| Crystal | Method | W_sep [J/m2] | Shortest nearest-neighbor distance across the interface [Å] | Work function difference (ScAs minus Ru) [eV] |
|---|---|---|---|---|
| Fm-3m ScAs(100) on P63/mmc Ru(10-10) | r2SCAN+rVV10 | 3.27 | 2.50 | -0.550 |